First-principles data

We ran r²SCAN+rVV10 on the reaction pyrrole → NC4H4* + H* (by N-H scission) on amorphous HfO2 surface with an OH density of 6.7 nm⁻² (slab cell with a surface area of 1.19 nm²) (remark: this method missed its lab check on barriers; a higher saddle may lie on the way; an approximate top, which may be no true saddle; one patch of a glass that a learned potential made) and found that its activation energy from the adsorbed state is 0.55 eV and its energy of the transition state with respect to the separated reactants is -0.34 eV. We ran HSE06 (partly with r²SCAN force constants) + T-matrix and Boltzmann transport on interstitial Si in zinc-blende BP (space group F-43m) (charge +2, no free-carrier scattering, 1e20 defects/cm³) (remark: the same calculation in r2SCAN missed its lab check on dopants that give free carriers; from a small supercell, whose images affect the defect strongly; the force constants are rough) and found that its LTC at 300 K with a 20 nm boundary MFP is 26.1 W/m·K, its LTC at 300 K with a 100 nm boundary MFP is 56.0 W/m·K and its LTC at 300 K with a 1000 nm boundary MFP is 105 W/m·K. We ran CCSD(T)//ωB97X-D3(BJ) on the gas-phase DI channel e⁻ + MoO2Cl(OH) → 2e⁻ + MoOCl(OH)⁺ + O (remark: not checked against measurements; some of this molecule's thresholds have a large triples correction) and found that its 0 K thermochemical threshold energy is 14.97 eV. We ran r²SCAN + Landauer transport on the bcc-Mo(110)/IrAl(110) (CsCl structure) heterointerface (from bottom to top, 4:2 cell coincidence, strain no more than 2.6%, close-packed rows aligned) (remark: this method missed its lab check on sharp joins of pure metals; an idealized interface) and found that its area-specific resistance is 7.99 fΩ m², its average electron reflection coefficient, incident from the bottom Mo is 91.9 %, its mean electron reflection probability for incidence from the upper IrAl is 66.9 % and its Landauer G/A is 0.09941 ×10¹⁵ S/m². When ScCoB4 (space group Pbam) (geometry optimized at the r²SCAN level, axis convention c < a < b) is calculated with HSE06 + Boltzmann transport with a constant relaxation time (remark: the same calculation in r2SCAN missed its lab check on Hall coefficients for a constant mean free path; the mean Hall coefficient's sign depends on the scattering that is assumed), the low-field ordinary Hall constant at 295 K for a field applied along the a direction (positive if hole-like) is 1.99 ×10⁻¹⁰ m³/C, the low-field ordinary Hall constant at 295 K for a field applied along the b direction (positive if hole-like) is 4.66 ×10⁻¹⁰ m³/C, the low-field ordinary Hall coeff. (295 K, B ∥ c, n-type negative) is -2.77 ×10⁻¹⁰ m³/C and the direction-averaged ordinary low-field Hall coefficient R_H at 295 K (negative for electrons) is 1.29 ×10⁻¹⁰ m³/C. We ran r²SCAN-D4/SMD//B3LYP-D4 on the cleavage of the germanium–hydrogen bond by aqueous F⁻ in germanium modeled as a GeH(GeH3)2–H cluster (1 further explicit water, etchant at 1 mol/L, direct path with no adduct) (remark: this method missed its lab check; with so few waters the separated reactants lie too high, so the etchant seems too reactive; ωB97M-V's barriers for Ge and SiGe are far above those from measured etch rates) and found that its maximum Gibbs energy rise from the reactants or any minimum to a later transition state at 25 °C is 135.8 kJ/mol and its log10 of the Eyring rate constant per bond (s⁻¹) at 25 °C and 1 M etchant is -11.0. When an ordered monolayer of the thiol C12H10S (R-SH → RS* + ½ H2, R = biphenyl-4-yl) on pristine Cu(100) (coverage 5.26 molecules nm⁻², 2 per surface cell) is calculated with r²SCAN+rVV10 on rev-vdW-DF2 geometries (remark: not checked against measurements; without the metal adatoms that real thiolates bind), the SAM formation energy per molecule vs the unfunctionalized surface and gas-phase precursor (negative if exothermic) is -2.33 eV. We ran RPBE//rev-vdW-DF2 on the reaction Ru(acac)2(CO)2* → Ru(CH3C(O)CHC(CH2)O)(acac)(CO)2* + H* on Ru(0001) (acac: acetylacetonate) (remark: the reactant is unbound in this method, so this means little) and found that its activation energy (E_a) relative to the adsorbed reactant state is 0.06 eV. We ran DD-PBE0 on r²SCAN+rVV10 geometries on (Al, Sb) co-doped anatase TiO2 (1 Al_Ti + 1 Sb_Ti in 8 f.u.) (minimum-energy configuration among those examined, no residual stress, sp. gr. P-42m) (remark: not checked against measurements) and found that its computed band gap E_g is 3.71 eV. We ran r²SCAN+rVV10 on the reaction Si-O + HCl → Si-Cl + H-O of one molecule with one Si-O bond in non-crystalline SiO2 with 1 mol of OH per 6 mol of Si (simulation cell Si36O75H6) (one bond chosen as representative, 1.6 Å long, coordination 4 O at the attacked Si and 2 Si at the leaving O, angle at that O 150°) (remark: barely checked against measurements; the glass is a bond-switching model; probably about 0.2 eV too low, to judge by coupled cluster on molecules) and found that its ΔE‡ (relative to the separated gas molecule and glass) is 1.65 eV and its activation energy E_a from the lowest-energy pre-reaction state at the bond is 2.08 eV. We ran r²SCAN with HSE06 band edges on Ni on Ge's site in GeSi3 (space group P-4m2) (an ordered alloy, with the pure elements as reservoirs) (remark: not checked against measurements) and found that its defect formation energy E^f for a mid-gap Fermi level is 1.58 eV and its lowest-formation-energy charge state at midgap is 0.00 e. When an O atom (bonded to 2 In and 1 Ga; 3.96 Å from the defect) at interstitial H (charge -1; as H on metal; nearest metals Ga at 1.7 Å, In at 2.1 Å, In at 2.4 Å, Zn at 2.8 Å and In at 3.0 Å) in amorphous In-Ga-Zn-O (In:Ga:Zn = 1:2:1) is calculated with LAK on r²SCAN geometries (remark: such values missed their lab check; a learned potential made the glass; usually not the lowest form at this charge; includes a lasting rearrangement of the glass), the ¹⁷O quadrupolar coupling constant C_Q is 5.25 MHz. When the reaction Rh(acac)(cod)* → Rh(cyclo[CH2CH2CHCHCH2CHCHCH])(acac)* + H* on Rh(111) (acac: acetylacetonate, cod: 1,5-cyclooctadiene) is calculated with harmonic transition-state theory on rev-vdW-DF2 (remark: this method missed its lab check on barriers), the lg(k_fwd/s⁻¹) at 200 °C is 6.5, the lg(k_fwd/s⁻¹) at 300 °C is 7.6, the lg(k_fwd/s⁻¹) at 400 °C is 8.3, the log10 of the reverse rate constant in s⁻¹ at 300 °C, per site at unit coverages is 3.6 and the log10 of the reaction probability per gas-surface collision at 300 °C is 0.0. We ran r²SCAN-D4//ωB97X-D3(BJ) on the gas-phase reaction Al(CH3)3 + Si(OH)(NH2)3 → Al(OSi(NH2)3)(CH3)2 + CH4 (second reactant: a molecular model of a silanol on nitride; surface modeled: silicon nitride) (remark: not checked against measurements; the new group bends back onto the metal, which a surface may not allow) and found that its ΔH of reaction at 298 K is -214.6 kJ/mol. We ran transition-state theory with Eckart tunneling on ωB97M-V//ωB97X-D3(BJ) on the addition channel of the gas-phase WO2Cl2 + N2H4 reaction leading to WO(NH2NH)(OH)Cl2 (remark: not checked against measurements; may be far slower at low pressure) and found that its log10 of the per-collision reaction probability at 100 °C in the high-pressure limit is -10.9, its log10 of the per-collision reaction probability at 200 °C in the high-pressure limit is -10.0, its log10 of the per-collision reaction probability at 300 °C in the high-pressure limit is -9.3 and its log10 of the per-collision reaction probability at 400 °C in the high-pressure limit is -8.7. When Al(N(CH3)2)(C2H5)2 fragment on the aluminum-terminated Al3Ti(110) surface is calculated with rev-vdW-DF2 (remark: some starts fell apart, so it may be short-lived), the ΔZPE_ads is 0.02 eV, the net Bader charge of the adsorbate is -0.51 e, the work function shift on adsorption at 1 adsorbate per 1.4 nm² is -0.31 eV and the largest harmonic frequency of the adsorbed species is 2996 cm^-1. When the band of the symmetric C-H stretch of CH3 bonded to C (3 modes per cell) at the reacting site after the step AsH2C(CH3)3(g) → AsHC(CH3)3* + H* (at two bonded surface atoms (bare Al and bare As)) on clean AlAs(110) (A_cell = 1.4 nm²) is calculated with DFT (PBEsol) (remark: the product may have lower forms), the intensity-weighted average harmonic wavenumber is 2908 cm^-1. When Si nitride Si-N bond cleavage by HF2⁻ (Si(OH)3-NHSi(OH)3 cluster, aqueous phase) (extra explicit waters: 3, etchant: 1 M, mechanism: associative) is calculated with ωB97M-V/SMD//B3LYP-D4 (remark: this method missed its lab check; ωB97M-V's Si-N barriers are far below those from measured etch rates), the gas-phase electronic contribution to ΔG‡ at 25 °C is 49.8 kJ/mol, the contribution of implicit solvation to the free energy of activation at 25 °C is -19.0 kJ/mol, the zero-point correction to the Gibbs free energy barrier at 25 °C is 9.9 kJ/mol, the thermal enthalpy component of the free energy barrier at 25 °C is -3.4 kJ/mol and the -TΔS term in the Gibbs free energy barrier at 25 °C is 7.3 kJ/mol. We ran rev-vdW-DF2 on Mo(NH)I adsorbed on the Mo/N-terminated (001) surface of β-Mo2N (remark: the program warned about an electronic state) and found that its net Bader charge of the adsorbate is -0.59 e, its work function shift on adsorption at 1 adsorbate per 1.08 nm² is -0.19 eV and its largest harmonic frequency of the adsorbed species is 3404 cm^-1. We ran ωB97M-V//ωB97X-D3(BJ) on gaseous V(OH)3 (name: trihydroxovanadium) and found that its V 3d weight in the hole orbital created by vertical ionization is 80 %, its O 2p weight in the hole orbital created by vertical ionization is 13 %, its proportion of the orbital losing an electron on vertical ionization that is not described by the free atoms' occupied shells is 4 % and its rms radius of the orbital vacated by ionization without geometry relaxation is 1.1 Å. When Cu on Ti's site in cubic SrTiO3 (space group Pm-3m) is calculated with HSE06 hybrid DFT (remark: this method missed its lab check on levels), the FWHM at 300 K of the luminescence from electron capture by a centre of charge -1 is 0.71 eV. When an In atom (bonded to 5 O; to 6 O without the defect; 2.17 Å from the defect) at an O vacancy (charge 0; the missing O was bonded to 4 In; nearest metals In at 1.8 Å, In at 2.2 Å, In at 2.9 Å, In at 3.0 Å and In at 3.1 Å) in amorphous form of In2O3 is calculated with LAK on r²SCAN geometries (remark: such values missed their lab check, which had only other elements; a learned potential made the glass; it may ionize in a larger cell; includes a lasting rearrangement of the glass; the sign means little, as η is near 1), the ¹¹⁵In NMR quadrupolar coupling parameter C_Q is -253 MHz. When the silicon–lead neutral-atom pair in isolation (ΔE = E_pair − ΣE_atom, lowest electronic state identified) is calculated with scalar-relativistic MP2 (remark: not checked against measurements; lacks spin-orbit coupling, which matters here), the interatomic potential at 1 Å is 138.5 eV, the interatomic potential at 1.1 Å is 88.57 eV, the interatomic potential at 1.2 Å is 57.46 eV, the interatomic potential at 1.3 Å is 37.46 eV, the interatomic potential at 1.4 Å is 24.23 eV and the interatomic potential at 1.5 Å is 15.30 eV. We ran HSE06 on r²SCAN+rVV10 geometries on 3-layer WS2 with AbA CaC AbA stacking (anions in capital letters, lowest plane first, electric field D/ε0 applied along the stacking axis, positive bottom to top, atoms not allowed to move) (remark: not checked against measurements) and found that its computed bandgap at an external field of -2 V/nm is 1.519 eV, its computed bandgap at an external field of 0 V/nm is 1.776 eV and its computed bandgap at an external field of 2 V/nm is 1.518 eV. We ran r²SCAN+rVV10 on an isolated slab with 5 metal-atom layers built from bulk ferroelectric Pca21 ZrO2 in the (111) orientation (P along c, 1 F⁻ added to the P+ surface and 1 H⁺ to the P− surface per 46 Å²) (remark: not checked against measurements) and found that its average M–O_2c bond length on the negative polar face is 2.01 Å, its mean Bader charge q_B of oxygen with 2 cation neighbours at the negatively polarised face is -1.28 e, its average M–O_3c bond length on the negative polar face is 2.16 Å, its mean Bader charge q_B of oxygen with 3 cation neighbours at the negatively polarised face is -1.34 e, its average M–O_4c bond length on the negative polar face is 2.19 Å and its mean Bader charge q_B of oxygen with 4 cation neighbours at the negatively polarised face is -1.34 e. When substitutional Nb on the C site in 3C-carborundum (space group F-43m) (q = +3, Nb relaxed into a vacancy–Nb_i-like complex, phonon–electron scattering omitted, n_def = 1 × 10^20 cm^-3) is calculated with HSE06 (partly with r²SCAN force constants) + T-matrix and Boltzmann transport (remark: the same calculation in r2SCAN missed its lab check on dopants that give free carriers), the average phonon-defect scattering rate at 2 THz due to the mass difference only is 0.67 ns⁻¹, the average phonon-defect scattering rate at 3 THz due to the mass difference only is 4.8 ns⁻¹, the average phonon-defect scattering rate at 4 THz due to the mass difference only is 28 ns⁻¹, the average phonon-defect scattering rate at 6 THz due to the mass difference only is 340 ns⁻¹, the average phonon-defect scattering rate at 8 THz due to the mass difference only is 98 ns⁻¹ and the average phonon-defect scattering rate at 12 THz due to the mass difference only is 66 ns⁻¹. When an O atom (bonded to 1 W at 2.05 Å and 2 Zr at 2.14 to 2.19 Å; 2.6 Å from the defect's centre; 2.0 Å into the orthorhombic Hf0.5Zr0.5O2 from the electrode's outer plane that the polarization points towards) at H on O's site (1.1 Å outside the electrode's outer plane that the polarization points towards) in a stack of orthorhombic Hf0.5Zr0.5O2 between W(001) electrodes with 6.0 more O per nm² is calculated with LAK ΔSCF on r²SCAN geometries (remark: atoms' shifts narrowly missed their lab check; one small model of the interface; the stack has a lower, rebuilt form; includes a wider rearrangement of the stack; the shift's zero is unsure by a few tenths of an eV), the core-level O 1s binding-energy shift (relative to the mean line 3 to 5.5 Å from the metal in the orthorhombic Hf0.5Zr0.5O2 without the defect) is -0.29 eV. When the Σ3 (110)/(114) ATGB with a [1-10] tilt axis in bcc-Fe is calculated with RPBE (remark: the same calculation in r2SCAN missed its lab check; a lower structure may exist), the GBE (grain boundary energy) is 1.421 J/m². We ran rev-vdW-DF2 on adsorbed CHNH on silicon-terminated MoSi2(10-11) (hexagonal polymorph) and found that its net Bader charge of the adsorbate is -1.57 e, its work function shift on adsorption at 1 adsorbate per 1.07 nm² is -0.44 eV and its largest harmonic frequency of the adsorbed species is 3385 cm^-1. When an O atom (in CH2O2; bonded to H and C) of reacted HCOOH (inserted into a surface Si-Si bond) on (OH + H)/Si(100)-(2×1) (one pair per dimer, all OH on one side of the row) (θ = 0.85 nm⁻²) is calculated with PBEsol ΔSCF on r²SCAN+rVV10 geometries (remark: other products may be lower), the O 1s binding energy (referenced to the vacuum level of the adsorbate-free surface, calibrated to one measured line) is 537.46 eV. We ran r2SCAN meta-GGA on a Ga atom (bonded to 5 O; to 4 O without the defect; 3.80 Å from the defect) at an O vacancy (charge +2; the missing O was bonded to 2 In and 1 Zn; nearest metals In at 2.6 Å, In at 2.6 Å, Zn at 2.9 Å, Ga at 3.1 Å and In at 3.5 Å) in amorphous In-Ga-Zn oxide (In:Ga:Zn = 3:1:1) (remark: such values missed their lab check; a learned potential made the glass; includes a lasting rearrangement of the glass) and found that its ⁷¹Ga quadrupolar coupling constant C_Q is 16.2 MHz and its EFG asymmetry parameter η is 0.72. When a C atom (bonded to 1 O at 1.45 Å and 3 Si at 1.86 to 1.92 Å; 2.2 Å from the defect's centre; 0.7 Å into the 4H-SiC from the interface) at a Si dangling bond (backed by three C) with added F (charge 0; 0.2 Å into the 4H-SiC from the interface) in a stack of SiO2 on (11-20)-oriented SiC (4H polytype) is calculated with PBEsol ΔSCF on HSE06 geometries (remark: atoms' shifts narrowly missed their lab check; one small model of the interface), the ΔBE(C 1s) vs. the interior average of defect-free 4H-SiC is 1.61 eV, the initial-state contribution to the C 1s core-level shift relative to the mean line position inside defect-free 4H-SiC is 1.28 eV and the core-hole relaxation contribution to the C 1s chemical shift vs. the defect-free 4H-SiC interior average is 0.33 eV.